Simulation summary

| formula | symmetry | system | theory | remark | result |
|---|---|---|---|---|---|
| amorphous In-Zn-O with In:Zn = 1:1 | - | Zn atom (bonded to 4 O at 1.93 to 1.98 Å), pristine, quenched model 4 | r²SCAN with semicore states | such values missed their lab check; a learned potential made the glass | ⁶⁷Zn NMR quadrupolar coupling parameter C_Q 17.3 MHz |
| amorphous MoO3 with 4.1 OH per nm² (a model of molybdenum's native oxide) | - | bis(ethylcyclopentadienyl)ruthenium adsorbed, 1.46 nm² cell | transition-state theory on rev-vdW-DF2//r²SCAN+rVV10 | not checked against measurements; an electron probably moves on adsorption; its electronic state is in doubt; one patch of a glass that a learned potential made; the adsorbed molecule is an ion | activation energy of non-dissociative desorption at 250 °C (Arrhenius) 1.05 eV; log10 of the rate coefficient for molecular desorption in s⁻¹ at 150 °C 4.2; log10 of the rate coefficient for molecular desorption in s⁻¹ at 250 °C 6.6; log10 of the rate coefficient for molecular desorption in s⁻¹ at 350 °C 8.2; log10 of the rate coefficient for molecular desorption in s⁻¹ at 450 °C 9.3 |
| gas-phase reaction HfCpCl3 + SiF(OH)(OSiH3)2 → Hf(OSiF(OSiH3)2)CpCl2 + HCl | - | second reactant: a molecular model of a silanol beside a fluoride; surface modeled: silica | transition-state theory with Eckart tunneling on ωB97M-V//ωB97X-D3(BJ) | not checked against measurements; overstated, as the saddle lies below the reactants | common logarithm of the high-pressure limiting rate coefficient in cm³ molecule⁻¹ s⁻¹ at 100 °C -17.4; common logarithm of the high-pressure limiting rate coefficient in cm³ molecule⁻¹ s⁻¹ at 200 °C -17.5; common logarithm of the high-pressure limiting rate coefficient in cm³ molecule⁻¹ s⁻¹ at 300 °C -17.5; common logarithm of the high-pressure limiting rate coefficient in cm³ molecule⁻¹ s⁻¹ at 400 °C -17.5 |
| N2H4* → 2 NH2* on acac-precovered Ru(0001) (1.9 acac/nm²) | - | 1.59 nm² cell, acac: acetylacetonate | harmonic transition-state theory on RPBE//rev-vdW-DF2 | any barrier to entering the layer is left out | log10(reaction probability per collision from the gas) at 300 °C, site blocking by the layer ignored -0.3 |
| C in place of one Si atom 2.1 Å below the Sc-terminated ScSi(010) surface | - | axes c < a < b | r²SCAN+rVV10 on rescaled rev-vdW-DF2 geometries | the same calculation in rev-vdW-DF2 missed its lab check on pure metals; reference state: run without spin, though it may be magnetic | segregation energy E_seg with respect to the same type of site at a depth of 5.4 Å (negative if this site is favoured) 0.00 eV |
| aqueous conversion of [As(HO2)3(OH)3]⁻ (octahedral, singlet, ligand bound by 3 O, protonated at O ×3) to [AsO(HO2)3(OH)]⁻ (trigonal bipyramidal, singlet, ligand bound by 3 O, protonated at O ×3) | - | balanced by liquid water; ligand, in any protonation state: peroxide | PBE0-D3(BJ)/SMD//B3LYP-D4 with no outer waters | not checked against measurements | ΔG° at 25 °C 2.7 kJ mol⁻¹ |
| the gas-phase dissociative ionization e⁻ + Hf(OMe)4(PH3) → Hf(OMe)3(PH3) + OCH3⁺ (rearranged) + 2 e⁻ | - | - | PBE0-D3(BJ)//ωB97X-D3(BJ) | not checked against measurements | thermochemical threshold E_th(0 K) 12.10 eV |
| SiCl2F adsorbed on Si-terminated NiSi2(111) | - | - | rev-vdW-DF2 | this method missed its lab check | formation energy relative to HF(g), SiH4(g), HCl(g) and H2(g) -3.65 eV |
| amorphous InGaZnO4 | - | Ga atom (bonded to 4 O; 3.33 Å from the defect) at interstitial H (charge -1; as H on metal; nearest metals Zn at 1.6 Å, Ga at 1.7 Å, Zn at 3.0 Å, Zn at 3.2 Å and Ga at 3.3 Å) | DFT (r2SCAN) | such values missed their lab check; a learned potential made the glass; usually not the lowest form at this charge | C_Q(⁷¹Ga) 15.9 MHz; quadrupolar asymmetry parameter η_Q 0.64 |
| monoclinic hafnium oxide | P21/c | point defect Te_{O}, O site with 3 Hf ligands, mean bond length 2.08 Å, net spin moment 0 μB when the charge is +2 and 1 μB when it is +1 | HISS + one-dimensional multiphonon theory with HSE06 coupling | it has rearranged away from the named sites; one charge is never the lowest (negative U); from an extrapolated curve; other routes probably dominate; depends on where the coupling is taken; such values missed their lab check badly, and real capture can be far faster | electron capture cross section by direct multiphonon emission at room temperature for the defect in charge state +2 9.7e-20 cm² |
| non-crystalline Si3N4 with 4.3 surface NH2 and 4.3 surface NH per square nanometer | - | reaction N-H* + SiH3(NSi2H6) → N-SiH2(NSi2H6)* + H2, 1.16 nm² supercell, gas pressure 10 Pa | transition-state theory on r²SCAN+rVV10 | this method missed its lab check on sticking probabilities; a lower path may exist; an unconfirmed saddle; its edge-sharing tetrahedra may be unusually reactive; one patch of a glass that a learned potential made; the slab has a lower form; with estimated vibrations | Arrhenius activation energy of the reaction from the adsorbed state at 250 °C 0.88 eV; log10(ν / s⁻¹) of the reaction out of the adsorbed state at 250 °C 12.1; log10 of the surface reaction rate constant relative to the adsorbed state, k in s⁻¹, T = 250 °C 3.6; decadic logarithm of the reverse reaction rate constant, k in s⁻¹, at 250 °C -2.2; log10 of the reaction probability at 250 °C -8.3 |
| wurtzite AlN with 16.7% Zn and 16.7% Si on the cation sublattice | - | (0001) film, -3% biaxial strain, one Al32Zn8Si8N48 SQS | r²SCAN+rVV10 | - | ρ 3.979 g/cm³; effective polar phonon frequency perpendicular to c 688 1/cm; effective polar optical phonon frequency parallel to the c axis 644 1/cm |
| a free-standing (001) film of 6 cation layers cut from polar orthorhombic (Pca21) ZrO2 | - | polar axis c, 1×2 cell, with 1 × (OH⁻ added on the positive face and H⁺ added on the negative face) per 53 Å² cell | r²SCAN+rVV10 | not checked against measurements; includes the effect of the field from its faces' net charge | slab energy in excess of the bulk crystal and free H2O at 0 K, divided by the total area of both surfaces 1.682 J m⁻²; relative energy (references: bulk monoclinic P21/c and free H2O, 0 K) 501.9 meV per cation |
| reaction MoO* → Mo* + O* on Mo/N-terminated β-Mo2N(001) | - | - | r²SCAN+rVV10//rev-vdW-DF2 | the same calculation in rev-vdW-DF2 missed its lab check; the saddle has no imaginary mode on a rigid slab | intrinsic activation energy of the surface step, from the adsorbed reactant 1.14 eV |
| dissociation of adsorbed SiH3CH2CHCH2 into SiH2CH2CHCH2* and H* on Si-terminated CoSi2(111) | - | - | harmonic transition-state theory on optB88-vdW//rev-vdW-DF2 | the same calculation in rev-vdW-DF2 missed its lab check on barriers | log10(k_f/s⁻¹) at 200 °C 6.7; log10(k_f/s⁻¹) at 300 °C 7.6; log10(k_f/s⁻¹) at 400 °C 8.2; log₁₀(k_−1/s⁻¹), reverse step, per site with θ = 1 for each reacting adsorbate, T = 300 °C 1.1; log10 of the probability of reaction per surface impingement from the gas at 300 °C -5.5 |
| surface reaction ScCl(ads) + H(ads) → Sc(ads) + HCl(ads) on Al3Sc(111), Al/Sc-terminated | - | - | RPBE//rev-vdW-DF2 | no saddle, and the path may rise further; the top lies below the separated reactants or products | barrier along the proposed path, relative to the separately adsorbed reactants 2.59 eV |